Simulation summary

| formula | symmetry | case | functional | remark | result |
|---|---|---|---|---|---|
| CoSi | P213 | free-standing 0.62 nm thick (110) film, 12 atomic layers, both faces Si-terminated and cut 0.58 Å above the next Co/Si layer, with 3.7 N atoms/nm² adsorbed in an ordered layer on the top face | r2SCAN | this method missed its lab check on elements' work functions; magnetic here, unlike the bulk, perhaps spuriously; the adsorbed layer is unstable against desorbing as molecules | work function (mean of the top and bottom faces) 4.97 eV |
| Pt at the Σ3 (112)[1-10] symmetric tilt grain boundary in fcc Rh | - | substituting for Rh 0.5 Å from the boundary plane, one solute atom per 0.71 nm² | r2SCAN | this method missed its lab check | segregation energy from a substitutional site in bulk Rh (negative if bound) -0.09 eV |
| adsorbate-free monoclinic ZrO2(001) surface | - | ordered monolayer of the amine C18H39N (R-NH2 → RNH2*, R = octadecyl) | rev-vdW-DF2 | this kind of calculation missed its lab check; at one density or more, includes a rearrangement of the surface | packing density with the lowest energy per molecule (out of 2.48 and 3.73) 3.73 molecules/nm² |
| single Hf adatom on a MoSe2 monolayer | - | - | transition-state theory on PBEsol | the same calculation in r2SCAN+rVV10 missed its lab check on barriers; the adatom is metastable, as it's lower once it enters or rearranges the surface; functionals disagree on its spin; the prefactor is assumed, and may be tenfold off | rate per path of hopping in the easiest direction (25 °C) 5400 s⁻¹; rate per path of hopping in the easiest direction (100 °C) 450000 s⁻¹; rate per path of hopping in the easiest direction (250 °C) 7.5e+07 s⁻¹; rate per path of hopping in the easiest direction (400 °C) 1.4e+09 s⁻¹ |
| Pca2₁ Hf0.5Zr0.5O2 with 3.12% Ba on cation sites, compensated by vacancies on 1.56% of O sites | - | uniform switching through the tetragonal structure, (111) film, ε_biax = 0%, one quasirandom Zr16Hf15BaO63 cell | r²SCAN+rVV10 | - | mean travel of the anions relative to the cations 0.522 Å; effective charge of an anion over its travel -1.97 e |
| amorphous In2O3 capped with amorphous HfO2 | - | O vacancy with 2 N in place of 2 O beside it (charge +5; spin moment 1 μB; 0.7 Å into the amorphous In2O3 from the interface; nearest its centre are Hf at 1.1 Å, O at 1.2 Å and N at 2.1 Å) in a stack | PBEsol on HSE06 geometries | atoms' shifts narrowly missed their lab check; one small model of the interface; includes a wider rearrangement of the stack; an unsure alignment; atoms move off their sites; the defect has rebonded away from its first site | initial-state Hf 4f binding-energy shift caused by the defect (one atom 1.1 Å from the defect's centre) 0.27 eV; initial-state O 1s binding-energy shift caused by the defect (one atom 1.2 Å from the defect's centre) 1.13 eV; initial-state O 1s binding-energy shift caused by the defect (one atom 2.4 Å from the defect's centre) -0.11 eV; initial-state O 1s binding-energy shift caused by the defect (one atom 2.6 Å from the defect's centre) 0.27 eV; initial-state O 1s binding-energy shift caused by the defect (one atom 2.7 Å from the defect's centre, the lower in value of 2 sorts there) 1.35 eV; initial-state O 1s binding-energy shift caused by the defect (one atom 2.7 Å from the defect's centre, the higher in value of 2 sorts there) 2.26 eV |
| HfN | #225 | one added atom of nickel, in a N site, the original N pushed off it | r2SCAN | - | Bader charge of Ni -1.42 e; magnetic moment of Ni 0 μB; relaxation volume 20.5 Å³; shortest Ni-N distance 1.80 Å; shortest Ni-Hf distance 2.33 Å |
| (101) face of low-cristobalite SiO2 carrying 4.9 F atoms per nm² | - | one impact of a neutral 50 eV Ar atom, normal incidence at 0 K, aimed 0.1 Å off the highest Si, the path missing an F 1.3 Å above the top by 0.72 Å and an Si 0.1 Å below the top by 0.10 Å, z measured downward from the host's highest atom, negative above it | r²SCAN molecular dynamics | one trajectory, not a mean | kinetic energy of the slab (at 26.2 fs) 25.04 eV; kinetic energy of the slab (at 37.8 fs) 27.90 eV; kinetic energy of the slab (at 65.9 fs) 18.95 eV; kinetic energy of the slab (at 94.2 fs) 19.86 eV; kinetic energy of the slab (at 140.2 fs) 17.21 eV; kinetic energy of the slab (at 168.9 fs) 17.78 eV |
| Pd2Si | #189 | diffusion of interstitial chlorine, Cl displacing Pd from its site, fastest direction, diffusion almost isotropic | r²SCAN + harmonic transition-state theory | not checked against measurements; the whole cell distorts at a saddle, so it may depend much on the cell's size; the small cell strains the saddle, raising its energy; the barrier within one plane is at rougher settings; one hop wasn't confirmed by a DFT saddle, so a barrier may be higher; a lower path may have been missed | log10 of the diffusivity in m²/s (100 °C) -35.1; log10 of the diffusivity in m²/s (400 °C) -22.4; log10 of the diffusivity in m²/s (800 °C) -16.2; activation energy of diffusion (Arrhenius slope at 400 °C) 2.22 eV; log10 of the diffusion prefactor D0 in m²/s (400 °C) -5.7 |
| monoclinic HfO2 | P21/c | Y on Hf's site next to interstitial H, net spin 1 μB at charge -1 and 0 μB at charge -2, in a metastable form at charge -2 | r²SCAN + one-dimensional multiphonon theory with HSE06 coupling | one charge is never the lowest (negative U); the pair isn't bound at some charges; one charge would lose its carrier to a band; such values missed their lab check badly, and real capture can be far faster | direct multiphonon capture cross-section at 300 K (electron capture at charge -1) 4e-22 cm² |
| zinc-blende GaAs | F-43m | Be on Ga's site next to a vacancy of As, net spin 1 μB at charge -1 and 0 μB at charge -2 | DD-r²SCAN + one-dimensional multiphonon theory with HSE06 coupling | one charge is never the lowest (negative U); the pair isn't bound at some charges; one vibration describes it poorly; such values missed their lab check badly, and real capture can be far faster | direct multiphonon capture cross-section at 300 K (electron capture at charge -1) 1.1e-16 cm² |
| β-Si3N4(0001) with 6.0 NH2/nm² and 6.0 NH/nm² | - | band of the symmetric C-H stretch of CH2 bonded to C and Si (mixed with the symmetric C-H stretch of CH3 bonded to O; one mode per cell) at the reacting site after the step N-H* + Si(nPr)(OMe)3 → N-Si(nPr)(OMe)2* + MeOH, cell area 1.5 nm² | rev-vdW-DF2 | not checked against measurements; the product may have lower forms | infrared intensity (per cell, field normal to the surface) 5.5 km/mol |
| non-crystalline In–Ga–Zn oxide with [In]:[Ga]:[Zn] = 3:1:1 | - | In atom (bonded to 5 O; 3.17 Å from the defect) at interstitial H (charge -1; as H on metal; nearest metals In at 1.7 Å, Ga at 2.4 Å, Ga at 2.9 Å, In at 2.9 Å and In at 3.2 Å) | HSE06 on r²SCAN geometries | such values missed their lab check, which had only other elements; a learned potential made the glass; usually not the lowest form at this charge | quadrupole coupling C_Q of ¹¹⁵In 176 MHz |
| *Si3H8 decomposition to *SiH3SiH2 + *SiH3 over the Si-terminated (111) facet of CoSi2 already covered by 9.0 Cl adatoms per nm² | - | surface cell area 1.12 nm² | r²SCAN+rVV10//rev-vdW-DF2 | the same calculation in rev-vdW-DF2 missed its lab check on clean surfaces' barriers; the surface itself rearranges; may include a further rebuilding of the surface; only an estimate, as no saddle converged; it binds differently on the clean surface | energy of the transition state less that on the clean surface, both relative to the gas 2.21 eV |
| clean InP(110) | - | C atom (bonded to 3 H and C; one of 2 alike) of intact adsorbed iPrOH, coverage 0.68 × 10¹⁴ cm⁻² | HSE06 ΔSCF on r²SCAN+rVV10 geometries | not checked against measurements | core-level C 1s binding-energy shift (relative to C bonded to 3 H and C in gaseous iPrOH, a mean over 2 such atoms) -0.66 eV |
| ZrN | #225 | freestanding 1.03-nm-diameter nanowire oriented along the [100] direction, wire stoichiometry Zr16N16, 32 atoms in the 1D unit cell, temperature 300 K, axial current flow | r2SCAN | not checked against measurements | ballistic conductance 9.14 G₀; ballistic conductance per cross-sectional area 0.843 ×10¹⁵ S/m²; ratio to the bulk's ballistic conductance per area 0.803; ratio to the bulk's conductivity (at the same constant relaxation time) 0.543 |